HfZrSSe3 (Pm, No. 6), isolated sheet, number of layers: 1; HSE06@PBE; ionization energy: 6.09 eV
ScTaC2 (R-3m, No. 166); PET-OMAD-S (machine-learned potential); formation energy: -0.76 eV/atom